At the r²SCAN level, Al5N3P2 [I4/mmm] (on the lattice of Al5N3As2) shows a density of states within about 0.2 eV of the Fermi level of 0.220 states/eV per atom. At the r²SCAN+rVV10 level, Ge2Ga2S5 [P-3m1] (-3.6% biaxial strain in the (0001) plane) shows a density of states within about 0.2 eV of the Fermi level of 0.141 states/eV per atom, an energy relative to the unstrained cell of 25.07 meV/atom and a mean in-plane stress, positive in tension of -6.162 GPa. At the PET-OMat-S (machine-learned potential) level, Ir2 Ta1 [Cmmm, orthorhombic] (-4.5% [100] uniaxial strain, lateral dimensions fixed) shows an energy relative to the unstrained cell of 46.85 meV/atom and a uniaxial stress, positive in tension of -22.57 GPa. According to SCAN, Fe1 Li1 Mg1 O3 [Imm2, orthorhombic] has a largest spin moment on one atom of 4.051 μB. At the rev-vdW-DF2 level, lead selenide [I4/mmm, tetragonal] shows an onset of strong absorption (10 per μm) of 1.299 eV, a reflectance at 589 nm of 53.82 %, a refractive index at 589 nm of 5.631, an extinction coefficient at 589 nm of 2.192, a refractive index at 193 nm of 1.237 and an extinction coefficient at 193 nm of 1.133. Measurements on PbSe (Fm-3m) find a refractive index of 4.74 (at 10420 nm). According to r²SCAN+D3(BJ), Sb1 Se2 [Pa-3, cubic] has a volume of 26.1 Å³ per atom. At the HSE level, Mn2P2O7 [C2/m] (on the lattice of Co2P2O7) shows a computed band gap of 4.61 eV. According to MACE-MPA-0 (machine-learned potential), Ru7Cu [Fm-3m] has a volume of 13.8 Å³ per atom.